TASK gives a near-interface oxygen interstitial in SiO2/4H-SiC(11-20) (7.4 Å into the 4H-SiC from interface 2, bonded to 1 C + 2 Si at charge +2, bonded to 4 Si at charge -2) (remark: one site in one model; one charge is only metastable; the same calculation in HSE06 missed its lab check) a transition level above valence band of 4H-SiC (+2/+1) of -0.51 eV, a transition level above valence band of 4H-SiC (+1/0) of -0.05 eV and a transition level above valence band of 4H-SiC (0/-1) of 3.35 eV.
TASK gives a near-interface carbon interstitial in Al2O3/4H-SiC(0001) (5.4 Å into the 4H-SiC from interface 2, the C face, (000-1), of 4H-SiC against Al2O3, bonded to 1 C + 2 Si at charge +2, bonded to 4 Si at charge -2) (remark: one site in one model; the same calculation in HSE06 missed its lab check) a transition level above valence band of 4H-SiC (+1/0) of 1.35 eV.